{"formula": "TlClO4", "sg": "Pnma", "xc": "DFT-r2SCAN", "mean phonon frequency (Tl) [cm-1]": 41, "mean phonon frequency (Cl) [cm-1]": 634, "mean phonon frequency (O) [cm-1]": 462}